Within LAK, a neutral Sc antisite on the In site (ScIn) in InN4Sc2Y (space group I-4m2, tetragonal) (relative to the pure elements, supercell of 32 atoms) (remark: doubtful: it includes the strain energy of another functional's geometry) is found to have an E_f of -4.43 eV.
Within PBE, Cl2CuNa (11-20) (space group P3m1, trigonal) (film 8.1 angstroms in thickness) is found to have a γ_surf of 0.00 J m-2.
Within rSCAN, NbB2 (space group Cmmm) is found to have a density of states within about 0.4 eV of the Fermi energy of 0.308 states/eV per atom.
A (001)-oriented film of Al2Ti (thickness of about 12 Å, with substitution of the outermost Al by Ge) was studied in WC, where its electronic density of states at the Fermi level N(E_F) equals 0.560 states/eV per atom.
A neutral In antisite on the Au site (InAu) in Au4In2Rb (space group I4/mcm, tetragonal) (relative to the pure elements, supercell of 28 atoms) was studied in PBEsol, where its E_f equals 0.14 eV.
Within PBE, Nb2CO (space group P-62m) is found to have a density of states within about 0.4 eV of the Fermi energy of 0.222 states/eV per atom.
A Pd-for-Ag substitution (PdAg) in AgAl (space group P-6m2, hexagonal) (doped with 12.5% palladium) was studied in PBE, where its unit-cell edge length a equals 2.966 angstrom, its lattice parameter c equals 4.357 angstrom, its ⟨d_NN⟩ (dopant site, 12-fold coordination) equals 2.839 angstrom and its per-atom volume change ΔV/V_0 equals -1.824 %.
ordered Ta0.25Nb0.75O2 (space group C2/m, monoclinic) was studied in PBE, where its average volume per atom equals 12.0 Å³ per atom.
Within r2SCAN, the (010) surface of Mg2HgZnO4 (space group Amm2) (12.0 Å film) is found to have a valence band maximum below the vacuum level of 5.67 eV.
A 2D sheet of ordered In0.5Ga0.5S (space group R3m, rhombohedral) (4 ML) was studied in LDA (remark: doubtful), where its CBM depth below vacuum equals 5.50 eV.
Within PBE, a neutral B vacancy (next to 3 N and 1 P) in B2NP (space group R3m) (28-atom cell, from the pure elements) is found to have an E_f of 0.61 eV.
C2SiW (space group P63mc, hexagonal) was studied in PBEsol, where its enthalpy of formation equals 0.32 eV per atom.